amorphous InGaZnO4, H atom (of a hydroxyl; nearest O at 0.982 and 1.86 Å; its O has Ga at 2.00 Å (which has 5 O), In at 2.28 Å (5 O)) at interstitial H (charge +1; as a hydroxyl; nearest metals Ga at 2.4 Å, In at 2.6 Å, Ga at 2.8 Å, Ga at 2.9 Å and Zn at 3.0 Å) by HSE06 on r2SCAN geometries (remark: such values missed their lab check, which had only other elements; a learned potential made the glass; includes a lasting rearrangement of the glass) -> ²H quadrupole coupling constant C_Q 0.242 MHz, electric-field-gradient (EFG) asymmetry η 0.10